First-principles data

Hf$_7$TeO$_{16}$ (#1) by DFT-HSE06 => computed energy gap including spin-orbit interaction 4.15 eV
AgCd$_4$Sc(BF$_4$)$_4$F$_{12}$ (#2) by HSEsol => computed energy gap including spin-orbit interaction 2.07 eV, volumetric mass density 3.60 g/cm³, decomposition energy (negative if stable) 49 meV atom⁻¹
ScTa$_3$O$_9$ (#26) by DFT-HSE06 => computed energy gap including spin-orbit interaction 4.93 eV
Cu$_{16}$B$_{16}$PoS$_{31}$ (#3) by r2SCANh => computed energy gap including spin-orbit interaction 2.19 eV, volumetric mass density 4.33 g/cm³, decomposition energy (negative if stable) 32 meV atom⁻¹